Na3Li2SbO5 in C2/m, No. 12 was studied in DFT-r2SCAN, where its electrons per atom (filled shells, Sb 5s) equals 0.7, its band centre from the valence band top (filled shells, Sb 5s) equals -7.14 eV, its electrons per atom (filled shells, Sb 5p) equals 1.1, its band centre from the valence band top (filled shells, Sb 5p) equals -3.73 eV, its electrons per atom (filled shells, O 2p) equals 5.2 and its band centre from the valence band top (filled shells, O 2p) equals -1.48 eV.
Within DFT-r2SCAN, Ba2GdPaO6 in Fm-3m, No. 225 is found to have an electrons per atom (filled shells, Pa 6d) of 1.7, a band centre from the valence band top (filled shells, Pa 6d) of -3.07 eV, an electrons per atom (filled shells, Pa 5f) of 1.6, a band centre from the valence band top (filled shells, Pa 5f) of -1.83 eV, an electrons per atom (filled shells, O 2p) of 4.9 and a band centre from the valence band top (filled shells, O 2p) of -2.00 eV.
Li4GdBiO6 in C2, No. 5 was studied in DFT-r2SCAN, where its electrons per atom (filled shells, Gd 5d) equals 1.2, its band centre from the valence band top (filled shells, Gd 5d) equals -2.36 eV, its electrons per atom (filled shells, Gd 4f) equals 7.1, its band centre from the valence band top (filled shells, Gd 4f) equals -1.86 eV, its electrons per atom (filled shells, Bi 6s) equals 1.0 and its band centre from the valence band top (filled shells, Bi 6s) equals -8.32 eV.
Y16Mg3Ni4Al in R3m, No. 160 was studied in DFT-r2SCAN, where its electrons per atom (filled shells, Y 4d) equals 2.1, its band centre from the Fermi level (filled shells, Y 4d) equals -1.28 eV, its electrons per atom (filled shells, Ni 3d) equals 8.9, its band centre from the Fermi level (filled shells, Ni 3d) equals -2.05 eV, its electrons per atom (filled shells, Al 3p) equals 2.9 and its band centre from the Fermi level (filled shells, Al 3p) equals -1.76 eV.